formula, space group, functional, result
triclinic C₁₆H₁₂BrNO₂, No. 2, r²SCAN+rVV10, splitting of the top two valence bands 0.00 eV
monoclinic AsK₃S₁₁Ta₂, No. 9, r²SCAN, effective mass of holes in the [101̄] direction 4.8 m_e; hole effective mass at 22° from [101] 15 m_e; hole effective mass along the b axis 38 m_e
monoclinic Cl₆KMnRb₂, No. 14, r²SCAN+U+rVV10, magnetization M 0.40 Bohr magnetons per atom
monoclinic AlGaPtSc, No. 12, r²SCAN, DOS at the Fermi level (SOC included) 0.38 per eV per atom
Na2ThF6, P321, HSE, calculated min. direct gap 9.16 eV; calculated E_g (with SOC) 8.92 eV; calculated lowest direct energy gap with spin–orbit effects 9.01 eV
hexagonal AlC₂Cr₃, No. 194, r²SCAN, ⟨V_Bader⟩(Cr) 9.8 Å³; ⟨V_Bader⟩(Al) 16.0 Å³; ⟨V_Bader⟩(C) 10.0 Å³
LiRhPtGa, F-43m, r²SCAN, Re(ε) at 633 nm -4.0; imaginary dielectric function ε_2(633 nm) 20
CaIn3Bi4, C2/m, r²SCAN+rVV10, imaginary dielectric function ε_2 (interband only) at 3 eV 13; imaginary dielectric function ε_2 (interband only) at 5 eV 4.1
TiCoCu, Cmcm, r²SCAN, n(Ti 3d) per atom summed over filled states 3.0; normalized first moment of the occupied Ti 3d projected density of states about E_F -2.36 eV; n(Co 3d) per atom summed over filled states 7.9; normalized first moment of the occupied Co 3d projected density of states about E_F -2.24 eV; n(Cu 3d) per atom summed over filled states 9.7; normalized first moment of the occupied Cu 3d projected density of states about E_F -3.33 eV
monoclinic Np₂PaSe₆Tl₂, No. 12, r²SCAN+rVV10, ΔE_f -1.42 eV atom⁻¹
rhombohedral Cl₈Li₃MgTl₃, No. 166, HSE, calculated E_g 2.84 eV
monoclinic AsNi₈V₂, No. 12, r²SCAN, DOS(E_F) 0.91 per eV per atom